DFT results

formula; symmetry; case; functional; remark; result
Ti2W2C3; Cmmm; (201) surface; r²SCAN; -; r2SCAN-calculated energy of nondissociative adsorption of NH3 -0.95 eV
SrCaBN2Cl; Pnma; -; r2SCAN+U, at the ground state's structure; -; estimated energy of the trivalent cerium 5d state below the bottom of the conduction band 0.79 eV
ZnAlSiN3; P21; -; HSE06; -; theoretical energy gap 5.06 eV
CuIn11W12O48 (copper indium tungsten oxide); C2/m; -; r2SCAN+U; -; formation energy per atom -2.04 eV per atom
Ti-Ni-Cu compound TiNi2Cu; I4/mmm; -; r²SCAN; -; formation energy per atom -0.34 eV per atom
CdNi3F8 (cadmium nickel fluoride); R-3; -; r2SCAN+U; -; theoretical smallest valence-to-conduction band separation at the same k-point 4.11 eV
Ti5Si3O; P63/mcm; (10-12) surface; r²SCAN; -; γ_surf 2.15 J m-2
Rb2Bi4O11; C2/m; -; HSE06; -; theoretical energy gap 1.73 eV
Ba3SbBO3; P63/mmc; -; HSE06; -; theoretical energy gap 2.38 eV
NiTi11O24; C2/m; -; r2SCAN+U; -; theoretical energy gap 0.94 eV
CaMgSnS4 (calcium magnesium tin sulfide); P4122; (001) surface; r2SCAN+rVV10; -; γ_surf 0.61 J m-2
GdZr6NbO16 (gadolinium zirconium niobium oxide); P1; -; r²SCAN; -; theoretical energy gap 3.79 eV
NbVO4 (niobium vanadium oxide); P21/c; -; harmonic phonons (r2SCAN+U, with PBEsol+U's Born charges); -; "softest zone-centre optic mode frequency (r²SCAN+U, negative when imaginary) 93 cm-1; r2SCAN+U wavenumber of the highest optical mode at Γ excluding the non-analytical term 811 cm-1; lowest phonon frequency at cell-doubling wave vectors (r2SCAN+U, negative if imaginary) 54 cm-1; wavenumber of the largest imaginary mode at the r²SCAN+U level (written as negative, 0 if absent) 0 cm-1; highest lattice vibrational frequency from r2SCAN with a Hubbard U correction 811 cm-1; ⟨ω_ph⟩ (r2SCAN+U) 375 cm-1"
Li2PtSi3 (lithium platinum silicide); P63/mmc; (10-10) surface; r²SCAN; on (10−10), C next to Si, H to Li and Si; E_ads(dissociated CH4, adjacent fragments, r2SCAN) -0.58 eV
Ca-Ni-Zn compound CaNiZn2; Cmcm; (010) surface; RPBE; on (010), next to Ca, Ni and Zn; "activation barrier E_a for dissociating gaseous N2 on the surface, calculated with the RPBE functional 1.70 eV; RPBE energy barrier for N2 dissociation from the molecularly adsorbed state 1.88 eV; RPBE transition-state energy for N2 dissociation 1.7 eV; dissociative chemisorption energy of N2 with fragments on neighbouring sites at the RPBE level 0.21 eV"
CdZn3Ga4Sb4Te4; Pm; -; DD-r2SCANH with spin-orbit coupling; -; DD-r2SCANH minimum direct gap minus fundamental gap 0.00 eV